Calculated properties

With r2SCAN, we obtain for Nb₂CP MAX phase a density of 6.96 g/cm³, an energy above competing phases of 11 meV/atom, a cohesive energy of 6.85 eV/atom and a states at Fermi level of 0.33 per eV per atom. As measured, it has a density of 7.09 g/cm³ (theoretical density from lattice parameters). Calculations on LaMg₆Ge₂ (#123) with r2SCAN yield a density of 3.54 g/cm³, an energy above competing phases of 32 meV/atom, a cohesive energy of 2.78 eV/atom and a states at Fermi level of 0.28 per eV per atom.